First-principles data

Crystal & Symmetry & Functional & Result \\
\hline
Ca$_{2}$Ni$_{3}$CuSn$_{4}$ & P-4m2 & r2SCAN & average volume of calcium atoms by Bader partitioning 14.4 Å^3; average volume of nickel atoms by Bader partitioning 18.0 Å^3; average volume of copper atoms by Bader partitioning 17.1 Å^3; average volume of tin atoms by Bader partitioning 24.8 Å^3 \\
Hf$_{8}$RuTe$_{6}$ & Pmmn & r2SCAN & average volume of hafnium atoms by Bader partitioning 17.2 Å^3; average volume of ruthenium atoms by Bader partitioning 26.7 Å^3; average volume of tellurium atoms by Bader partitioning 35.9 Å^3 \\
La$_{6}$Ir$_{3}$Ge & P2$_{1}$/m & r2SCAN & average volume of lanthanum atoms by Bader partitioning 25.6 Å^3; average volume of iridium atoms by Bader partitioning 35.2 Å^3; average volume of germanium atoms by Bader partitioning 36.4 Å^3 \\
RbNa$_{2}$AlF$_{6}$ & P2$_{1}$/c & r2SCAN & average volume of rubidium atoms by Bader partitioning 25.4 Å^3; average volume of sodium atoms by Bader partitioning 8.5 Å^3; average volume of aluminum atoms by Bader partitioning 3.0 Å^3; average volume of fluorine atoms by Bader partitioning 15.5 Å^3 \\
Cu$_{2}$ZrIn & Fm-3m & r2SCAN & average volume of copper atoms by Bader partitioning 15.8 Å^3; average volume of zirconium atoms by Bader partitioning 14.5 Å^3; average volume of indium atoms by Bader partitioning 19.0 Å^3 \\
Zr$_{5}$Pb$_{3}$As & P6$_{3}$/mcm & r2SCAN & average volume of zirconium atoms by Bader partitioning 17.1 Å^3; average volume of lead atoms by Bader partitioning 30.7 Å^3; average volume of arsenic atoms by Bader partitioning 22.6 Å^3 \\
WCr$_{4}$Pt & F-43m & r2SCAN & average volume of tungsten atoms by Bader partitioning 16.1 Å^3; average volume of chromium atoms by Bader partitioning 10.3 Å^3; average volume of platinum atoms by Bader partitioning 18.9 Å^3 \\
Rb$_{4}$FeSe$_{4}$ & P4$_{2}$/nmc & r²SCAN+rVV10 & average volume of rubidium atoms by Bader partitioning 30.4 Å^3; average volume of iron atoms by Bader partitioning 12.2 Å^3; average volume of selenium atoms by Bader partitioning 44.9 Å^3 \\
MgTi$_{14}$O$_{25}$ & C2/c & r²SCAN+U & average volume of magnesium atoms by Bader partitioning 4.8 Å^3; average volume of titanium atoms by Bader partitioning 7.8 Å^3; average volume of oxygen atoms by Bader partitioning 14.2 Å^3 \\
La$_{2}$IrPd$_{3}$Ge$_{4}$ & P-4m2 & r2SCAN & average volume of lanthanum atoms by Bader partitioning 21.3 Å^3; average volume of iridium atoms by Bader partitioning 22.6 Å^3; average volume of palladium atoms by Bader partitioning 19.8 Å^3; average volume of germanium atoms by Bader partitioning 17.0 Å^3 \\
Tl$_{2}$MoCl$_{6}$ & I4/mmm & r²SCAN+U+rVV10 & average volume of thallium atoms by Bader partitioning 29.6 Å^3; average volume of molybdenum atoms by Bader partitioning 12.1 Å^3; average volume of chlorine atoms by Bader partitioning 27.2 Å^3 \\
Ti$_{9}$GaAl$_{2}$ & P4/mmm & r2SCAN & average volume of titanium atoms by Bader partitioning 14.4 Å^3; average volume of gallium atoms by Bader partitioning 23.0 Å^3; average volume of aluminum atoms by Bader partitioning 22.3 Å^3 \\
NpBe$_{2}$Si$_{2}$ & P4/nmm & r2SCAN & average volume of neptunium atoms by Bader partitioning 19.8 Å^3; average volume of beryllium atoms by Bader partitioning 3.0 Å^3; average volume of silicon atoms by Bader partitioning 23.0 Å^3 \\
C$_{14}$H$_{23}$NO$_{2}$ & P-1 & r²SCAN+rVV10 & average volume of carbon atoms by Bader partitioning 7.4 Å^3; average volume of hydrogen atoms by Bader partitioning 6.0 Å^3; average volume of oxygen atoms by Bader partitioning 16.9 Å^3; average volume of nitrogen atoms by Bader partitioning 11.1 Å^3 \\
C7H8Cl3N & P21/c & r²SCAN+rVV10 & average volume of carbon atoms by Bader partitioning 9.6 Å^3; average volume of hydrogen atoms by Bader partitioning 5.1 Å^3; average volume of nitrogen atoms by Bader partitioning 13.4 Å^3; average volume of chlorine atoms by Bader partitioning 30.1 Å^3 \\
Ca$_{3}$Ag$_{3}$In & C2/m & r2SCAN & average volume of calcium atoms by Bader partitioning 16.4 Å^3; average volume of silver atoms by Bader partitioning 35.5 Å^3; average volume of indium atoms by Bader partitioning 29.8 Å^3 \\
Sr$_{2}$BiO$_{4}$ & Pbam & r2SCAN & average volume of strontium atoms by Bader partitioning 17.0 Å^3; average volume of bismuth atoms by Bader partitioning 16.2 Å^3; average volume of oxygen atoms by Bader partitioning 15.8 Å^3 \\
Ni$_{2}$AuSe$_{4}$ & P-1 & r2SCAN & average volume of nickel atoms by Bader partitioning 12.3 Å^3; average volume of gold atoms by Bader partitioning 25.1 Å^3; average volume of selenium atoms by Bader partitioning 25.7 Å^3 \\
ZnV$_{2}$Te$_{4}$ & I4$_{1}$/amd & r²SCAN+rVV10 & average volume of zinc atoms by Bader partitioning 16.8 Å^3; average volume of vanadium atoms by Bader partitioning 12.2 Å^3; average volume of tellurium atoms by Bader partitioning 35.6 Å^3 \\
La$_{2}$Y$_{2}$Ge$_{2}$N & I4/mmm & r2SCAN & average volume of lanthanum atoms by Bader partitioning 26.2 Å^3; average volume of yttrium atoms by Bader partitioning 15.2 Å^3; average volume of germanium atoms by Bader partitioning 38.2 Å^3; average volume of nitrogen atoms by Bader partitioning 15.2 Å^3 \\
MgP$_{4}$ (magnesium tetraphosphide) & P2$_{1}$/c & r2SCAN & average volume of magnesium atoms by Bader partitioning 6.2 Å^3; average volume of phosphorus atoms by Bader partitioning 23.1 Å^3 \\
CsBaAs & Pnma & r²SCAN+rVV10 & average volume of cesium atoms by Bader partitioning 40.2 Å^3; average volume of barium atoms by Bader partitioning 31.2 Å^3; average volume of arsenic atoms by Bader partitioning 49.5 Å^3 \\
Ca$_{2}$Ag$_{3}$AsO$_{6}$ & C2/m & r2SCAN & average volume of silver atoms by Bader partitioning 21.7 Å^3; average volume of calcium atoms by Bader partitioning 11.7 Å^3; average volume of arsenic atoms by Bader partitioning 6.2 Å^3; average volume of oxygen atoms by Bader partitioning 13.1 Å^3 \\
BaAu$_{2}$GeTe$_{2}$S$_{2}$ & C2 & r²SCAN+rVV10 & average volume of barium atoms by Bader partitioning 29.6 Å^3; average volume of gold atoms by Bader partitioning 28.0 Å^3; average volume of germanium atoms by Bader partitioning 16.1 Å^3; average volume of tellurium atoms by Bader partitioning 36.8 Å^3; average volume of sulfur atoms by Bader partitioning 28.8 Å^3 \\